Simulation summary

Formula, Symmetry, Case, Functional, Remark, Result
Ag2CdGeTe4, I-42m, "Sb substituting for Ge, 1 in 4", DFT-r2SCAN, -, calculated HOMO-LUMO energy gap ΔEHL 0.000 eV
Mn2Au3Al, P4mm, "(110) surface, 9.5 Å thick film", DFT-r2SCAN, "doubtful: the cells may differ in a second way, such as a distortion that only some of them made, so their differences needn't come from the stated change", film thickness t from the outermost nuclear positions 7.659 angstrom; shortest interatomic distance d_min 2.617 angstrom
BaZn3Al4, P4/mmm, "Ge substituting for Al, 1 in 16", rMS-RPBEl, doubtful: it includes the strain energy of another functional's geometry, ΔE_sub -0.1 eV
BeCd2SeTe2, Imm2, -, TASK, -, mh* (harmonic average over directions) 0.316 mₑ
CuAg3Cd2Ge2S4Se4, C2, -, SCAN0, doubtful: it includes the strain energy of another functional's geometry, mixing energy relative to Cu2CdGeS2Se2 and Ag2CdGeS2Se2 in the Fmm2 structure 5.737 meV/atom
Y3Ru3Zn8, C2/m, "Ru_i^0 defect, 28-atom cell, μi = μi(pure element)", SG4, doubtful: it includes the strain energy of another functional's geometry, formation enthalpy 1.0 eV
BaPt4B4, I4/m, "(001) surface, 5.3 Å thick film", DFT-HSE06, -, calculated energy band gap 0.0 eV
TiAl2, Cmmm, "Cd_Al defect (site 1 of 3), 1/24 substitution", DFT-r2SCAN, -, ΔE_sub 1.0 eV
Mg2HfZr3N6, C2/m, "(010) surface, 9.5 Å thick film", DFT-PBEsol, -, surface energy 2.5 J/m²
Pd15AuSn4, P4/mmm, "neutral Pd-on-Sn antisite (site 2 of 2), 40-atom cell", DFT-PBEsol, -, density of states within about 0.4 eV of the Fermi energy 0.810 states/eV per atom
La2AuGe, P4/mmm, "(110) surface, 7.7 Å thick film", BEEF-vdW, -, density of states within about 0.2 eV of the Fermi energy 0.854 states/eV per atom
Al5P4Sb, Imm2, -, DFT-PBEsol, -, ΔHf -0.4 eV per atom
CoPdSb2, P-3m1, -, DFT-PBEsol, without LO-TO splitting, ω_max(Γ) 255 1/cm
W3Ta2MoAl2, Pm, -, DFT-r2SCAN, -, crystal density 13.86 g/cc; mean NN distance 2.583 angstrom; a 5.002 angstrom; b lattice parameter 5.050 angstrom; lattice parameter c 5.044 angstrom; angle β between the conventional lattice vectors a and c 90.07 °
Hf5Zn2Ga, I4/mmm, -, r²SCAN+rVV10, -, atomic volume 19 Å³ per atom
Cs2SnCl2I2, I4/mmm, "(100) surface, 13.8 Å thick film", PBEsol+D3, -, electron affinity 2.9 eV
In3AlN3P, Cm, "(010) surface, 7.1 Å film", DFT-r2SCAN, -, electron affinity 4.0 eV
paratellurite (TeO2), -, "P_O defect, dopant: P, 6.25%", r²SCAN-L, -, total magnetic moment per cell 1 μ_B; highest spin magnetic moment among all atomic sites 0.340 μ_B
Hf3Zn2In, P4/mmm, "(101) surface, 11.7 Å film", DFT-r2SCAN, -, mean NN distance 2.856 angstrom; film thickness t from the outermost nuclear positions 10.52 angstrom; shortest interatomic distance d_min 2.770 angstrom
Ni2In3, P-3m1, "Ta_In defect (6-fold site), 1/18 substitution", optB88-vdW, doubtful: it includes the strain energy of another functional's geometry, ΔE_sub 0.7 eV
Li6AsSb, P-6m2, "(11-20) surface, 9.0 Å thick film", BLYP, -, ionization energy 3.4 eV
WCr4, I4/m, "H_i^0 defect, W-rich limit, 25-atom supercell", DFT-HSE06, doubtful: it includes the strain energy of another functional's geometry, formation enthalpy 0.3 eV
Hf8C3N3, P-1, "neutral Hf vacancy (site 2 of 5), 28-atom cell", MS1, -, density of states within about 0.4 eV of the Fermi energy 0.358 states/eV per atom
Al5P3As2, C2, "Va_P^0 defect (site 2 of 2), 30-atom cell, μi = μi(pure element)", r²SCAN+D3(BJ)-ATM, doubtful: it includes the strain energy of another functional's geometry, formation enthalpy 4.7 eV